DFT results

epsilon-Ag3Sn (Pmmn) by r²SCAN → Allen-Dynes logarithmic average frequency ω_ln calculated with the r2SCAN functional 9.0 meV, λ × mean-squared phonon energy 39 meV²